{"compound": "diamond cubic Si", "space_group": "Fd-3m", "system": "Zn on Si's site next to Zn on Si's site, charge +1, spin 1/2, about C2h symmetry, nucleus: Si with 4 Si at 2.34 to 2.36 Å, 2.34 Å from the atom with the most spin, mean of 4 alike", "method": "r²SCAN on HSE06 geometries", "remark": "probably depends on the cell's size; sensitive to the k-mesh; the isotropic part lacks core polarization", "isotropic part of the ²⁹Si hyperfine tensor [MHz]": 0.80, "anisotropic ²⁹Si hyperfine constant b (A∥ = a + 2b) [MHz]": -1.79}